DFT results

[PBE] InAlAsSb (#25), (100) in-plane biaxial strain of -3%: longest distance from As to its first shell of neighbours = 2.638 Å, strain normal to the (100) plane = 2.227 %
[rigid-ion Morse (force field)] ZrO2 (P42/nmc), +3% biaxial strain in the (001) plane (remark: doubtful): energy relative to the unstrained cell = 43.29 meV/atom, mean in-plane stress, positive in tension = 19.86 GPa
[PET-OMat-S (machine-learned potential)] SnSi11 (#156), (0001) in-plane biaxial strain of -1.5%: energy relative to the unstrained cell = 5.548 meV/atom, mean in-plane stress, positive in tension = -2.852 GPa
[MACE-MPA-0 (machine-learned potential)] ordered Ga0.5Al0.5As (#156): volume = 23.6 Å³ per atom
[PBEsol] rutile hafnium oxide, under uniaxial strain of -1% in the [100] direction: energy relative to the unstrained cell = 0.564 meV/atom, uniaxial stress, positive in tension = -1.348 GPa
[PBEsol] GaAlAsP (Cm), +3% uniaxial strain along [100], other dimensions held: hole mass (harmonic mean over directions) = 0.216 m_e, energy relative to the unstrained cell = 8.501 meV/atom, uniaxial stress, positive in tension = 4.139 GPa
[PBEsol] ordered MnS0.5Se0.5 (#166), (0001) in-plane biaxial strain of +1.5%: net magnetic moment = 0.00 μB per atom
[PBEsol] ReNiSb (F-43m): volume = 16.5 Å³ per atom